At the r2SCAN meta-GGA level, a native C interstitial neighboring an As-on-Si substitution in 4H-SiC (space group P6₃mc) (4H polytype, charge 0, Cs symmetry, local vibrational mode: the 2nd highest of 2, mostly of atoms other than the defect's C, in a phonon gap) shows a mode kinetic energy fraction on the larger contributor of 2 nearby C atoms of 0.20, a fraction of the mode's kinetic energy on a nearby C atom (smaller contribution of 2 such atoms) of 0.18, a fraction of the mode's kinetic energy on one C atom 1.40 Å from the defect C atom of 0.18, a fraction of the mode's kinetic energy on a Si atom 2.20 Å from the defect's C atom of 0.06, a fraction of the mode's kinetic energy on a Si atom 2.19 Å from the defect's C atom of 0.06 and a fraction of the mode's kinetic energy on a Si atom 1.98 Å from the defect's C atom of 0.05.
At the r2SCAN meta-GGA level, Be in an interstitial position neighboring a P-on-N substitution in gallium nitride GaN (charge +2, Cs symmetry, local vibrational mode: the 5th highest of 6, in a phonon gap) shows a kinetic energy distribution (KED) fraction for the most strongly contributing of 3 N atoms located 1.70 Å from the defect Be of 0.33, a KE(N)/KE(mode) for N at 1.70 Å from defect Be (2nd highest ratio of 3 such atoms) of 0.31, a fractional contribution of the defect's beryllium atom to the kinetic energy of the mode of 0.15, a fraction of the mode's kinetic energy on a Ga atom 2.30 Å from the defect's Be atom (larger fraction of 2 such atoms) of 0.05, a lower of the kinetic energy distribution (KED) fractions for the 2 gallium atoms 2.30 Å from the defect's beryllium of 0.04 and a kinetic energy distribution (KED) fraction for the 3rd most contributing of 3 N atoms located 1.70 Å from the defect Be of 0.02.